First-principles data

We ran r2SCAN meta-GGA on Ba₃CaTc₂N₆ (space group P-3m1, #164) and found that its energy of formation is -0.88 eV/atom. When AcSCl (space group P2₁/c, #14) is calculated with r2SCAN+rVV10, the energy of formation is -2.72 eV/atom. When AuCrSnSe₃ (space group Cmcm, #63) is calculated with r2SCAN meta-GGA, the energy of formation is -0.49 eV/atom. When Ca2Pd2Sb (space group C2/c) is calculated with r2SCAN meta-GGA, the energy of formation is -0.91 eV/atom. We ran r2SCAN meta-GGA on BaZnOS (space group Pca2₁, #29) and found that its energy of formation is -1.96 eV/atom. We ran r2SCAN meta-GGA on Mg₂CuAu₄In (space group R-3m, #166) and found that its energy of formation is -0.37 eV/atom. When Y₆FeAs₂ (space group Pmc2₁, #26) is calculated with r2SCAN meta-GGA, the energy of formation is -0.70 eV/atom. We ran r2SCAN meta-GGA on TiIr₄Al₅ (space group P4/mmm, #123) and found that its energy of formation is -0.92 eV/atom.